DFT results

the first transition state in the aqueous cleavage of the Si-H bond of Si(GeH3)2F-H (a cluster model of SiGe) by OH⁻, 3 further explicit waters, etchant at 1 mol/L, associative path; at this point: Si-O forms and 2 H transfers by B3LYP-D4/C-PCM -> length of the Si–H bond to the leaving group 1.480 Å, imaginary frequency magnitude 799 cm^-1, length of the partially formed Si-O bond 2.513 Å, ∠(forming bond, bond to LG) 75 °
BN [F-43m], H on N's site by DD-RSH-CAM -> shortest H–B separation, defect charge +2 1.69 Å, H dopant offset from the lattice site at q = +2 0.07 Å, shortest H–B separation, defect charge +1 1.23 Å, H dopant offset from the lattice site at q = +1 0.48 Å, shortest H–B separation, defect charge 0 1.11 Å, H dopant offset from the lattice site at q = 0 0.68 Å
short-circuited SrMoO<sub>3</sub>/PbZr<sub>0.5</sub>Ti<sub>0.5</sub>O<sub>3</sub>/SrMoO<sub>3</sub> (001) capacitor with a tetragonal P4mm film and SrO-terminated electrodes, 17 cation planes thick, ending in (Zr,Ti)O2, ordered alloy, cubic perovskite SrMoO3 strained to fit the film, abrupt single-domain model by spin-polarized r2SCAN+rVV10 on geometries relaxed without spin (remark: the same calculation in HSE06 missed its lab check; carriers spilled into the film in r2SCAN+rVV10, so barriers and fields reflect a pinned band edge, not the interface) -> electron SBH at the interface on the tail side of the polarization vector 1.31 eV, Φ<sub>n</sub> (P pointing toward the interface) -0.49 eV, E<sub>F</sub> − E<sub>V</sub> at the interface that the polarisation points away from 1.53 eV, hole Schottky barrier height with polarization pointing toward the interface 3.33 eV
perovskite modification of LaScO<sub>3</sub>, (001)-oriented film under -3% biaxial strain, space group P21/m by r2SCAN+rVV10 (remark: not checked against measurements) -> effective co-ordination number of scandium 5.9, maximum displacement of scandium atoms from their ideal sites 0.00 Å, maximum displacement of oxygen atoms from their ideal sites 0.60 Å
pristine NiSi(010) in the Pnma setting with b as the smallest lattice parameter, F atom (bonded to Si of the surface; one of 3 alike) of reacted SF6 (split into F3S (on Ni) and 3 × F (on Si)), at a coverage of 0.89/nm² by r2SCAN ΔSCF on r2SCAN+rVV10 geometries (remark: its lab check passed, but had no case like this; the thin slab distorts; the surface is metastable, as it has a lower form; other products may be lower) -> binding energy E<sub>b</sub> of the fluorine 1s level with respect to the Fermi energy after calibration to one experimental line 685.05 eV
a-Si<sub>3</sub>N<sub>4</sub> with 4.3 NH<sub>2</sub>/nm² and 4.3 NH/nm², tricarbonyl(trimethylenemethane)ruthenium adsorbed on a full inhibitor layer of 1,2,4-triazole (bound by triazole + NH2* → C2H2N3* + NH3; 3.4 per nm²), less one molecule per cell,, surface cell area 1.16 nm² by optB88-vdW//r2SCAN+rVV10 (remark: not checked against measurements; one patch of a glass that a learned potential made; the slab has a lower form) -> energy change on adsorption of the intact molecule (negative if bound) -0.96 eV
reaction Ru(chd)(CO)* → Ru(chd)* + CO* on Al-terminated RuAl(100), chd: 1,3-cyclohexadiene by rev-vdW-DF2 (remark: this method missed its lab check; the saddle has no imaginary mode on a rigid slab) -> forward activation barrier from the adsorbed reactant 1.60 eV
the gas-phase reaction Cu(acac)(OH2) → Cu(acac) + H2O, acac: acetylacetonato by CCSD(T)//PBE0-D3(BJ) -> bond dissociation enthalpy, ΔH_298 70.0 kJ/mol
hydrogen-passivated Si(100)-2×1 surface with one hydrogen atom on each dimer atom, etch step (*Si)2(*SiH)SiH + HCl(g) → (*Si)2SiHCl + *SiH2 (HCl breaking the Si-Si dimer bond; doped with As; As in place of a subsurface Si, two bonds from the site), cell area 1.18 nm² by r2SCAN+rVV10 (remark: a state is metallic, and so sensitive to the k-mesh) -> barrier ZPE correction (referenced to the adsorbed initial state) -0.13 eV, zero-point correction to the barrier measured from the separated reactants -0.11 eV, zero-point energy correction to the adsorption energy prior to reaction 0.02 eV
(2×2)-O_hcp/Ru(0001) at θ_O = 0.25, Cl atom (bonded to Mo, and to Ru of the surface; one of 2 alike) of intact adsorbed MoCl5, at a coverage of 0.99/nm² by r2SCAN ΔSCF on r2SCAN+rVV10 geometries (remark: its lab check passed, but had no case like this; at best metastable, as a reacted form is lower) -> binding energy E<sub>b</sub> of the chlorine 2p3/2 level with respect to the Fermi energy after calibration to one experimental line 198.06 eV
sublimation 1/2 Ti2(C6H12O2)2(dmae)4(s) → TiC14H32N2O4(g) (C6H12O2 has SMILES CC(C)([O-])C(C)(C)[O-]), molecular solid crystallizing in P-1, primitive cell containing 1 formula unit by r2SCAN-D4//rev-vdW-DF2 (remark: the same calculation in rev-vdW-DF2 missed its lab check on differences between like compounds) -> sublimation energy at 0 K without ZPE 106.3 kJ/mol, heat of sublimation at 298 K (approximated as static energy − 2RT) 101.3 kJ/mol
non-crystalline In–Ga–Zn oxide with [In]:[Ga]:[Zn] = 3:1:2, In atom (with a share of the trapped electrons; neighbours O at 2.10, 2.12, 2.13 and 2.42 Å; nearest metal In at 2.67 Å; 2.7 Å from the defect) at interstitial H (charge -1; as a hydroxyl; nearest metals Zn at 2.5 Å, Ga at 2.6 Å, Zn at 2.6 Å, Zn at 2.6 Å and In at 2.7 Å) by LAK ΔSCF on r2SCAN geometries (remark: not checked against measurements; a learned potential made the glass; it may ionize in a larger cell; metals trap two of the electrons, and in HSE06 such forms are almost never as stable as charge +1; includes a lasting rearrangement of the glass; without the cell's charged background, about 0.2 eV higher per unit of positive charge) -> In 3d core-level shift (CLS) from the mean In binding energy in the pristine film -0.14 eV
gaseous WHF2⁻, triplet, anion of: difluorohydridotungsten by B2GP-PLYP-D3(BJ)//ωB97X-D3(BJ) (remark: a ground state's spin is unsure) -> ΔE<sub>elec</sub> (quintet − triplet) 0.23 eV
MgO [Fm-3m], C migration by the interstitial mechanism, path: the lowest for long-range travel, charge +4 by DFT (r2SCAN) (remark: not checked against measurements) -> minimum eigenvalue of ΔP<sub>ij</sub> = P<sub>ij</sub>(saddle) − ⟨P<sub>ij</sub>(ground state)⟩, averaged over orientations, P being the elastic dipole tensor (positive for expansion) -8.8 eV, ΔP<sub>2</sub> (ΔP<sub>1</sub> ≤ ΔP<sub>2</sub> ≤ ΔP<sub>3</sub>), principal values of the saddle-point elastic dipole minus the orientation-averaged ground-state dipole, positive = expansive 5.3 eV, largest principal value of the saddle-point elastic dipole tensor relative to the orientationally averaged ground-state dipole tensor (positive for lattice expansion) 19.1 eV
[1-210](30-31) STGB of hcp Os by DFT-PBEsol (remark: the same calculation in r2SCAN missed its lab check) -> GB energy 2.241 J/m²
the gas-phase ion-pair formation e⁻ + AgCl(NH3) → AgCl⁻ + NH3⁺ + e⁻ by CCSD(T)//ωB97X-D3(BJ) (remark: not checked against measurements) -> thermochemical onset at 0 K 9.90 eV
InGaZnO<sub>4</sub> (amorphous), Zn atom (neighbours O at 1.94, 1.95 and 2.01 Å; nearest metal Ga at 2.90 Å; 1.91 Å from the defect) at an O vacancy (charge +1; the missing O was bonded to 2 Ga and 2 Zn; nearest metals Ga at 1.6 Å, Zn at 1.9 Å, Zn at 2.4 Å, Ga at 2.4 Å and Zn at 3.5 Å) by HSE06 on r2SCAN geometries (remark: not checked against measurements; a learned potential made the glass; the isotropic part lacks core polarization; this form is never the stable one in HSE06) -> isotropic value of the ⁶⁷Zn hyperfine A tensor 204 MHz, ⁶⁷Zn hyperfine tensor eigenvalue closest to zero 193 MHz, principal ⁶⁷Zn hyperfine coupling constant of intermediate magnitude 196 MHz, largest-magnitude principal value of the ⁶⁷Zn hyperfine tensor 222 MHz
gaseous Rh(C2H4)⁻, singlet, anion of: (ethylene)rhodium by PBE0-D3(BJ)//ωB97X-D3(BJ) -> electronic energy difference (triplet minus singlet) 0.20 eV
reaction CuO(hfac)* → Cu(hfac)* + O* on Cu(111), hfac: hexafluoroacetylacetonate by harmonic transition-state theory on RPBE//rev-vdW-DF2 -> log10 k<sub>f</sub>(200 °C) in s⁻¹ 10.3, log10 k<sub>f</sub>(300 °C) in s⁻¹ 10.7, log10 k<sub>f</sub>(400 °C) in s⁻¹ 10.9, 300 °C reverse rate constant per site at unit coverages, log10(k/s⁻¹) 10.0
gas-phase reaction MoCp2H2 + NH3 → MoCpH2(NH2) + CpH by ωB97M(2)//PBE0-D3(BJ) (remark: not checked against measurements; a ground state's spin is unsure) -> reaction enthalpy ΔH<sub>r</sub> at T = 298 K 242.7 kJ/mol
Rh(CH<sub>2</sub>CHCH<sub>2</sub>)(CO)<sub>2</sub> + NH<sub>3</sub> → RhH(CH<sub>2</sub>CHCH<sub>2</sub>)(NH<sub>2</sub>)(CO)<sub>2</sub> (gas phase, oxidative addition) by ωB97M-V//ωB97X-D3(BJ) (remark: this method missed its lab check on transition metals' reaction enthalpies; a species has a lower, rearranged form) -> enthalpy change of the reaction at 298 K 121.1 kJ/mol, ΔG of reaction at 100 °C and 1 bar 176.9 kJ/mol, ΔG of reaction at 200 °C and 1 bar 191.8 kJ/mol, ΔG of reaction at 300 °C and 1 bar 206.5 kJ/mol, ΔG of reaction at 400 °C and 1 bar 220.9 kJ/mol
a-InGaO (In:Ga = 1:5), O atom (bonded to 3 Ga; 2.51 Å from the defect) at an O vacancy holding two H (charge 0; as two H on metals; the missing O was bonded to 1 In and 3 Ga; nearest metals Ga at 2.1 Å, Ga at 2.1 Å, In at 2.3 Å, Ga at 2.8 Å and In at 3.5 Å) by DFT (r2SCAN) (remark: such values missed their lab check; a learned potential made the glass) -> electric quadrupole coupling constant C_Q of the O-17 nucleus 4.95 MHz, η<sub>Q</sub> 0.75
AlClI* ⟶ AlCl* + I* at the Al-terminated (110) facet of γ-phase TiAl by r2SCAN+rVV10//rev-vdW-DF2 (remark: this method puts whole depositions too far uphill; the slab's lower magnetic state isn't used) -> ΔE<sub>rxn</sub> (species adsorbed separately) 0.18 eV
amorphous In-Ga-Zn oxide (In:Ga:Zn = 1:3:6), O atom (bonded to 1 In, 1 Ga and 2 Zn; 3.15 Å from the defect) at interstitial H (charge +1; as a hydroxyl; nearest metals Zn at 2.4 Å, Zn at 2.5 Å, Zn at 2.6 Å, Zn at 2.8 Å and Zn at 2.9 Å) by LAK on r2SCAN geometries (remark: such values missed their lab check; a learned potential made the glass; includes a lasting rearrangement of the glass) -> electric quadrupole coupling constant C_Q of the O-17 nucleus 4.49 MHz